Computed values

formula & system & functional & remark & result \\
\hline
aqueous conversion of [MoO2(C2H2O4)(C2O4)(OH)]⁻ (distorted octahedral, singlet, ligand bound by 3 carboxyl O, protonated at carboxyl O ×2) to [MoO2(C2HO4)(C2O4)]⁻ (octahedral, singlet, ligand bound by 4 carboxyl O, protonated at carboxyl O) & balanced by liquid water; ligand, in any protonation state: oxalate & r2SCAN-D4/SMD//B3LYP-D4 with no outer waters & not checked against measurements & standard Gibbs energy change at 25 °C -15.3 kJ/mol \\
wurtzite beryllia & arsenic replacing oxygen (AsO), charge -1, no free-carrier scattering, 1e20 defects/cm³, averaged over directions & HSE06 (partly with r2SCAN force constants) + T-matrix and Boltzmann transport & the same calculation in r2SCAN missed its lab check on dopants that give free carriers; the change in the bonds probably reaches beyond the atoms calculated & lattice thermal conductivity at 300 K (with only the defect's mass change) 193 W/(m K) \\